First-principles data

Crystal, Space group, Case, Method, Surface energy per unit area [J/m2]
CuZrHf, Fmmm, (120) surface plane, r2SCAN meta-GGA, 1.9
HgZn3O4, Pmn21, (230) surface, r2SCAN meta-GGA, 0.9
GaAs3, R3m, (10-14) surface plane, r2SCAN+rVV10, 0.4
AgRbCs2, P2_1/m, (101) surface plane, r2SCAN meta-GGA, 0.1